Calculations on Ba$_2$IrPtO$_6$ [Fm$\bar{3}$m, No. 225] with r2SCAN meta-GGA (remark: not the ground state) yield a spin polarization near the Fermi level of -72.55 % and a maximum site-projected spin moment of 1.218 μB.

Calculations on NiF3 [R-3c] (on the lattice of PdF3) with TPSS (remark: doubtful) yield a spin polarization near the Fermi level of 75.37 %.